When Co6ZrGe4Si2 (space group P-6m2, no. 187) is calculated with DFT (r2SCAN), the D(E) averaged from about 0.4 eV below to about 0.4 eV above EF is 0.564 states/eV per atom.
We ran DFT (r2SCAN) on SnVF5 (space group Immm) (no spin) and found that its D(E) averaged from about 0.4 eV below to about 0.4 eV above EF is 0.935 states/eV per atom.